DFT results

## metathesis reaction PtF₆ + Al(CH₃)₃ → Pt(CH₃)F₅ + Al(CH₃)₂F in the gas phase
ωB97X-D3(BJ) results
remark: a species has a lower, rearranged form; a species is a high-lying triplet, not what would really form
Pt-C distance (new bond in the first product): 2.07 Å
Pt-C Mayer bond order (new bond in the first product): 0.87
Hirshfeld charge on the Pt in the first product: 0.90 e

## the product complex of the gas-phase ligand exchange Pt(CH3)3Cp + AlH3 → PtH(CH3)3 + AlH2Cp, singlet
ωB97X-D3(BJ) results
Pt-C distance (bond that the reaction breaks): 2.51 Å
Pt-C Mayer bond order (bond that the reaction breaks): 0.47
Al-H distance (bond that the reaction breaks): 3.67 Å
Al-H Mayer bond order (bond that the reaction breaks): 0.00
Pt-H distance (bond that the reaction forms): 1.54 Å
Pt-H Mayer bond order (bond that the reaction forms): 0.85

## transition state of the gas-phase ligand exchange Pt(CH3)2(cod) + AlCl3 → Pt(CH3)(cod)Cl + Al(CH3)Cl2, singlet path; cod: 1,5-cyclooctadiene
ωB97X-D3(BJ) results
Pt-C distance (breaking bond): 2.80 Å
Pt-C Mayer bond order (breaking bond): 0.20
Al-Cl distance (breaking bond): 2.24 Å
Al-Cl Mayer bond order (breaking bond): 0.75
Pt-Cl distance (forming bond): 2.48 Å
Pt-Cl Mayer bond order (forming bond): 0.40

## intermediate of the gas-phase silylation Pt(CH3)2(cod) + SiH4 → Pt(SiH3)(CH3)(cod) + CH4, singlet, whose only reacting bonds are the old Pt-C and the new Pt-Si; cod: 1,5-cyclooctadiene
ωB97X-D3(BJ) results
Pt-C distance (bond that the reaction breaks): 2.08 Å
Pt-C Mayer bond order (bond that the reaction breaks): 0.92
H-Si distance (bond that the reaction breaks): 2.69 Å
H-Si Mayer bond order (bond that the reaction breaks): 0.06
Pt-Si distance (bond that the reaction forms): 2.30 Å
Pt-Si Mayer bond order (bond that the reaction forms): 0.94

## entrance-channel complex of the gas-phase Pt(CH₂CHCH₂)₂ + AlCl₃ → Pt(CH₂CHCH₂)Cl + Al(CH₂CHCH₂)Cl₂ exchange reaction, 2S+1 = 1
ωB97X-D3(BJ) results
Pt-C distance (bond that the reaction breaks): 2.14 Å
Pt-C Mayer bond order (bond that the reaction breaks): 1.77
Al-Cl distance (bond that the reaction breaks): 2.13 Å
Al-Cl Mayer bond order (bond that the reaction breaks): 1.09
Pt-Cl distance (bond that the reaction forms): 3.27 Å
Pt-Cl Mayer bond order (bond that the reaction forms): 0.07

## the gas-phase protolysis Pt(MeCp)(CH3)3 + HN(CH3)2 → Pt(N(CH3)2)(MeCp)(CH3)2 + CH4
ωB97X-D3(BJ) results
Pt-C distance (reacting bond in the first reactant): 2.05 Å
Pt-C Mayer bond order (reacting bond in the first reactant): 0.95
Hirshfeld charge on the Pt in the first reactant: 0.49 e
H-N distance (reacting bond in the second reactant): 1.01 Å
H-N Mayer bond order (reacting bond in the second reactant): 0.98

## reactant complex of the gas-phase ligand exchange Pt(CH3)2(cod) + AlCl3 → Pt(CH3)(cod)Cl + Al(CH3)Cl2, singlet; cod: 1,5-cyclooctadiene
ωB97X-D3(BJ) results
Pt-C distance (bond that the reaction breaks): 2.05 Å
Pt-C Mayer bond order (bond that the reaction breaks): 0.98
Al-Cl distance (bond that the reaction breaks): 2.14 Å
Al-Cl Mayer bond order (bond that the reaction breaks): 1.03
Pt-Cl distance (bond that the reaction forms): 3.59 Å
Pt-Cl Mayer bond order (bond that the reaction forms): 0.03

## gas-phase protolysis Pt(MeCp)(CH3)3 + N2H4 → Pt(NH2NH)(CH3)3 + MeCpH, MeCpH: 1-methylcyclopentadiene
ωB97X-D3(BJ) results
Pt-C distance (reacting bond in the first reactant): 2.31 Å
Pt-C Mayer bond order (reacting bond in the first reactant): 1.36
Hirshfeld charge on the Pt in the first reactant: 0.49 e
H-N distance (reacting bond in the second reactant): 1.02 Å
H-N Mayer bond order (reacting bond in the second reactant): 0.99

## transition state of the gas-phase insertion Pt(CH3)2(cod) + SiF2 → Pt(SiF2CH3)(CH3)(cod), singlet path; cod: 1,5-cyclooctadiene
ωB97X-D3(BJ) results
Pt-C distance (breaking bond): 2.29 Å
Pt-C Mayer bond order (breaking bond): 0.61
Pt-Si distance (forming bond): 2.26 Å
Pt-Si Mayer bond order (forming bond): 0.96
Si-C distance (forming bond): 2.42 Å
Si-C Mayer bond order (forming bond): 0.43

## the gas-phase ligand exchange Pt(CH3)3Cp + SiH2Cl2 → Pt(CH3)2CpCl + SiH2ClCH3
ωB97X-D3(BJ) results
Pt-C distance (reacting bond in the first reactant): 2.05 Å
Pt-C Mayer bond order (reacting bond in the first reactant): 0.94
Hirshfeld charge on the Pt in the first reactant: 0.49 e
Si-Cl distance (reacting bond in the second reactant): 2.04 Å
Si-Cl Mayer bond order (reacting bond in the second reactant): 1.18
Hirshfeld charge on the Si in the second reactant: 0.35 e

## metathesis reaction PtCl₂(CO)₂ + Zn(C₂H₅)₂ → Pt(C₂H₅)Cl(CO)₂ + Zn(C₂H₅)Cl in the gas phase
ωB97X-D3(BJ) results
Pt-C distance (new bond in the first product): 2.08 Å
Pt-C Mayer bond order (new bond in the first product): 0.84
Hirshfeld charge on the Pt in the first product: 0.30 e
Zn-Cl distance (new bond in the second product): 2.11 Å
Zn-Cl Mayer bond order (new bond in the second product): 1.02
Hirshfeld charge on the Zn in the second product: 0.50 e

## intermediate of the gas-phase ligand exchange Pt(MeCp)(CH3)3 + AlH3 → PtH(MeCp)(CH3)2 + AlH2(CH3), S = 0, new bonds formed and old bonds not yet broken
ωB97X-D3(BJ) results
Pt-C distance (bond that the reaction breaks): 2.21 Å
Pt-C Mayer bond order (bond that the reaction breaks): 0.53
Al-H distance (bond that the reaction breaks): 1.75 Å
Al-H Mayer bond order (bond that the reaction breaks): 0.43
Pt-H distance (bond that the reaction forms): 1.73 Å
Pt-H Mayer bond order (bond that the reaction forms): 0.45